Bi2Sb2STe5 [Cm], V_Te (q = 0) defect (site 1 of 5), 30-atom cell, chemical potentials of the pure elements
functional: r2SCAN+D3(BJ)
remark: doubtful: it includes the strain energy of another functional's geometry
formation enthalpy: 1.8 eV

titanium zinc tin nitride (Ti4ZnSnN2) [P-6m2], V_N (q = 0) defect, 32-atom cell, chemical potentials of the pure elements
functional: rev-vdW-DF2
remark: doubtful: it includes the strain energy of another functional's geometry
formation enthalpy: 4.8 eV

titanium tantalum carbide (TiTaC2) [R-3m], V_C (q = 0) defect (next to 6 Ta), 32-atom cell, chemical potentials of the pure elements
functional: PET-OMat-S (machine-learned potential)
formation enthalpy: 0.5 eV

WCo3 [Pm-3m], neutral C interstitial, 32-atom cell, from the pure elements
functional: DFT-PBE
formation enthalpy: 0.7 eV

BeZn3S4 [R3m], neutral Zn vacancy (site 2 of 3), 32-atom cell, from the pure elements
functional: rSCAN
remark: doubtful: it includes the strain energy of another functional's geometry
formation enthalpy: 4.4 eV

cesium aluminum molybdate [P-3m1], Al_Mo (q = 0) defect, 36-atom cell, chemical potentials of the pure elements
functional: DFT-r2SCAN
remark: doubtful: it includes the strain energy of another functional's geometry
formation enthalpy: 5.2 eV

indium aluminum oxide (InAlO2) [P63/mmc], V_In (q = 0) defect, 32-atom cell, chemical potentials of the pure elements
functional: DFT-PBEsol
formation enthalpy: 2.6 eV

BiSbS3 [C2], neutral S vacancy (next to 1 Bi and 1 Sb), 30-atom cell, from the pure elements
functional: DFT-PBEsol
formation enthalpy: 0.7 eV

HZO [P-4m2], V_Hf (q = 0) defect, 24-atom cell, chemical potentials of the pure elements
functional: DFT-PBEsol
formation enthalpy: 16.8 eV

rock-salt PbTe [Fm-3m], neutral Te vacancy, 32-atom cell, Pb-rich
functional: DFT-r2SCAN
remark: doubtful: it includes the strain energy of another functional's geometry
formation enthalpy: 1.3 eV

Cd3Hg2Se2Te3 [Cm], Te_Se (q = 0) defect (next to 4 Cd), 30-atom cell, chemical potentials of the pure elements
functional: PBE+D4
formation enthalpy: 0.1 eV

Sn4GeSeTe4 [Cm], neutral Ge-on-Te antisite (site 3 of 4), 30-atom cell, from the pure elements
functional: DFT-PBEsol
remark: doubtful
formation enthalpy: 1.4 eV